Simulation summary

PBE gives Co$_2$NiPdSi$_3$Ge (Pm, monoclinic) (m/n superlattice, m = 1, n = 1) a mean distance from Pd to its 10 nearest neighbours of 2.625 Å and a mean distance from Ni to its 10 nearest neighbours of 2.513 Å.
r²SCAN predicts that a sheet of SnSe2 (two layers, parallel, Se over Sn) has an electron affinity of 5.51 eV.
rev-vdW-DF2 predicts that a sheet of MoTe2 (two layers, turned 180°, Te over a hollow) has an electron affinity of 4.01 eV.
mBJ predicts that ZnHgHf$_2$O$_6$ (R32, rhombohedral) (m/n superlattice, m = 1, n = 1) has a hole mass (harmonic mean over directions) of 1.849 m_e.
optB86b-vdW predicts that PdRuCo$_8$ (P2/m, monoclinic) (m/n superlattice, m = 1, n = 1) (remark: doubtful: it includes the strain energy of another functional's geometry) has a formation energy of 0.10 eV per atom.
PBEsol gives PdNiGe$_2$ (Pmc2$_1$, orthorhombic) a formation energy of -0.43 eV per atom.
PBE gives rock salt CaSe (Fm$\bar{3}$m, cubic) a hole mass (harmonic mean over directions) of 0.384 m_e.
PBE+D3(BJ) predicts that a two-dimensional crystal of InGaSe$_2$ (180°-twisted bilayer with Se in the hollow position) has a binding energy of the two layers of 0.300 J/m².
r2SCAN+rVV10 predicts that a sheet of Hf2N2IBr (two layers, parallel, I over Br) (remark: doubtful) has an electron affinity of 4.78 eV.
r²SCAN predicts that a two-dimensional crystal of WS$_2$ (parallel-stacked bilayer with S in the hollow position) has a theoretical band gap of 1.51 eV.
PBE+D3(BJ) predicts that a two-dimensional crystal of Ga$_2$TeSe (two monolayers in the same orientation, selenium above tellurium) has a binding energy of the two layers of 0.192 J/m².
r²SCAN gives Rh2SiGe (Pmc21) (1 + 1 superlattice) a formation energy of -0.68 eV per atom.